Simulation summary

HISS predicts that the (001) surface of ScAu8Ga2 (space group C2/m) (6.5 Å thin film) has a density of states within about 0.2 eV of the Fermi level of 0.292 states/eV per atom.
vdW-DF-C09 predicts that the (001) surface of TiV3 (space group Cmcm) (6.3 Å film) has a density of states within about 0.2 eV of the Fermi level of 1.510 states/eV per atom.
MACE-MPA-0+D3(BJ) (machine-learned potential) predicts that HfZr3S6Se2 (space group P2/m) has a formation energy of -1.57 eV per atom.
PET-OMat-S (machine-learned potential) predicts that Cu2Co2TiSnSe8 (space group C2/m) (remark: doubtful: the cell and its end members may not have kept one structure) has an energy of mixing from CuCoSnSe4 and CuCoTiSe4 in the Imma structure of 4.267 meV/atom.